First-principles data

[HSE06-D3(BJ)//r²SCAN+rVV10] low-cristobalite SiO2(101) carrying 4.9 single (Q³) SiOH groups per 100 Å², reaction O-H* + Si3H8 → O-SiH2(SiH3)* + SiH4 (first ligand exchange), lateral cell size 1.63 nm² (remark: r2SCAN+rVV10 missed its lab check on barriers): activation barrier (from the adsorbed state) = 1.79 eV, transition-state energy (relative to the separated reactants) = 1.19 eV, reverse barrier (from the adsorbed products) = 2.43 eV, overall barrier (largest rise from any state to a later one, desorption included) = 1.79 eV